Calculated properties

compound  case  functional  remark  result
monoclinic hafnium(IV) oxide  N_O–Cu_i, charge -1, spin 1/2, on the O site with 4 Hf at a mean 2.20 Å, about C1 symmetry, nucleus: O with 4 Hf at 2.06 to 2.34 Å and 1 Cu at 2.24 Å, 2.24 Å from the atom with the most spin  hybrid DFT (HSE06)  this charge is never the stable one  Np↑ − Np↓ in the atom's PAW sphere 0.041 electrons
the reaction Si3H8* → SiH3SiH2SiH2* + H* on Si-terminated Mo3Si(110) precovered with 7.4 Br per nm²  1.35 nm² cell  harmonic transition-state theory on rev-vdW-DF2  this method missed its lab check on clean surfaces' barriers; the layer rearranges into a higher form than its reference, and a lower one may exist; only an estimate, as no saddle converged  log10 of the reverse reaction rate per site in s⁻¹ at unit coverages and 300 °C 5.6; log10 of the reactive sticking probability at 300 °C, assuming no blocking by the layer -11.4
the aqueous cleavage of the Si-O bond of Si(OH)3-OH by F⁻  no further explicit waters, etchant at 1 mol/L, associative path  DLPNO-CCSD(T)/CBS//B3LYP-D4 plus ωB97M-V/SMD solvation  this method missed its lab check; with so few waters the barrier may be far off  Gibbs energy of activation at 25 °C taken as the largest increase from the reactants or any preceding minimum 62.3 kJ/mol; log10 of the pseudo-first-order Eyring rate constant per bond in s⁻¹ at 25 °C and 1 mol/L etchant 1.9
amorphous InZnO_x (In/Zn = 2/1)  14 O atoms (those within 4 Å of the defect) at an O vacancy (charge +2; the missing O was bonded to 2 In and 1 Zn; nearest metals In at 2.4 Å, Zn at 2.6 Å, In at 2.8 Å, In at 3.0 Å and In at 3.1 Å)  DFT (r2SCAN)  not checked against measurements; a learned potential made the glass; without the cell's charged background, about 0.2 eV higher per unit of positive charge  mean initial-state O 1s core-level shift (CLS) in binding energy vs. the same atoms without the defect 0.09 eV